DFT results

With r2SCAN+rVV10, we obtain for VSnS4 (P2/m, monoclinic) a magnetic moment of 0.17 μB per atom. Calculations on ZrMoNi11 (Imm2) with GGA-PBE yield a magnetic moment of 0.00 μB per atom. With GGA-PBEsol, we obtain for MnFeCo3Ni3 (P4mm, tetragonal) (+3% uniaxial strain along [001]) a magnetic moment of 1.34 μB per atom. With r²SCAN, we obtain for Tl2Mn3O7 (P-1, triclinic) a magnetic moment of 0.75 μB per atom. With r²SCAN, we obtain for NaKMnF4 (I4mm) a magnetic moment of 0.71 μB per atom. With GGA-PBE, we obtain for Mn2AlBi3 (P-6m2) (at 9 GPa) a magnetic moment of 0.87 μB per atom. Calculations on CoNiC2 (P4/mmm) (on the lattice of CoNiB2) with r²SCAN yield a magnetic moment of 0.26 μB per atom. Calculations on VMn3O6 (Cmmm, orthorhombic) with PBE+U yield a magnetic moment of 1.40 μB per atom. Calculations on Bi2RuFeO6 (R3, rhombohedral) with r²SCAN yield a magnetic moment of 0.48 μB per atom. With GGA-PBE, we obtain for Co2Ni2Al3 (R-3m, rhombohedral) (+2.4% biaxial strain in the (0001) plane, other dimensions held) a magnetic moment of 0.31 μB per atom. With LAK, we obtain for VO2 (P42/mnm) (on the lattice of SnO2) a magnetic moment of 0.33 μB per atom. Calculations on a two-dimensional crystal of CrPSe4 (-2.4% biaxial strain in its plane) with GGA-PBEsol yield a magnetic moment of 0.50 μB per atom.